Calculated properties

Calculations on the etch step *WBr2 + *Br → WBr3(g) (the W is an adatom, and takes Br from the terrace) on W(110) with 3.5 Br per nm² on its terrace (1.13 nm² cell) with r²SCAN+rVV10 yield a Bader charge of the reacting Br atom at the transition state of -0.56 e.
Calculations on the etch step *Ag + *Br → AgBr(g) (the Ag is an adatom, and takes Br from the terrace) on Ag(111) at a terrace loading of 0.9 Br/nm² (cell area 1.15 nm²) with r²SCAN+rVV10 (remark: the saddle may be that of another motion) yield a Bader charge of the reacting Br atom at the transition state of -0.51 e.
With r²SCAN+rVV10, we obtain for the etch step *CoBr + *Br → CoBr2(g) (the Co is an adatom, and takes Br from the terrace) on Co(0001) at a terrace loading of 1.2 Br/nm² (cell area 0.84 nm²) (remark: the saddle may be that of another motion) a Bader charge of the reacting Br atom at the transition state of -0.49 e.
Calculations on the reaction Br* + H* → HBr (ligand's removal by adsorbed hydrogen; following HBr → Br* + H*) on bare Ir(111) surface (surface supercell of 1.02 nm²) with r²SCAN+rVV10 yield a Bader charge of the reacting Br atom at the transition state of -0.07 e and a Bader charge of the reacting H atom at the transition state of 0.18 e.
Calculations on the etch step *Au + *Br → AuBr(g) (the Au is an adatom, and takes Br from the terrace) on Au(111) at a terrace loading of 0.9 Br/nm² (cell area 1.16 nm²) with r²SCAN+rVV10 (remark: the saddle may be that of another motion) yield a Bader charge of the reacting Br atom at the transition state of -0.34 e.